rhombohedral Mn<sub>2</sub>Ru<sub>4</sub>GaGe (space group R-3m, rhombohedral); Meep, on r2SCAN; wire-grid PER at 248 nm: 25.1 dB; wire grid polarizer transmission (248 nm): 50 %
tetragonal distrontium rhodate (Sr<sub>2</sub>RhO<sub>4</sub>) (space group I4<sub>1</sub>/acd, tetragonal); Meep, on r2SCAN; wire-grid PER at 248 nm: 12.8 dB; wire grid polarizer transmission (248 nm): 63 %
tetragonal Sc<sub>2</sub>HfTiSn<sub>2</sub> (space group P-4m2, tetragonal), gap: HSE06, wavelength: 248, period: 100, width: 30, height: 150; Meep, on r2SCAN; wire-grid PER at 248 nm: 32.9 dB; wire grid polarizer transmission (248 nm): 44 %
calcite-type iron borate (space group R-3c, rhombohedral); Meep, on r2SCAN+U with the gap of HSE06; wire-grid PER at 248 nm: 22.1 dB; wire grid polarizer transmission (248 nm): 50 %
Pt5Cu2Ge (space group Pbam); Meep, on r2SCAN; wire-grid PER at 248 nm: 24.5 dB; wire grid polarizer transmission (248 nm): 44 %
rhombohedral Sr<sub>8</sub>Bi<sub>10</sub>O<sub>27</sub> (space group R-3, rhombohedral); Meep, on r2SCAN with the gap of HSE06; wire-grid PER at 248 nm: 16.1 dB; wire grid polarizer transmission (248 nm): 54 %
K2Cu5Te5 (space group Cmcm); Meep, on r2SCAN+rVV10; wire-grid PER at 248 nm: 33.7 dB; wire grid polarizer transmission (248 nm): 44 %
orthorhombic NiTi<sub>2</sub>O<sub>5</sub> (space group Cmcm, orthorhombic); Meep, on r2SCAN with the gap of HSE06; wire-grid PER at 248 nm: 16.0 dB; wire grid polarizer transmission (248 nm): 58 %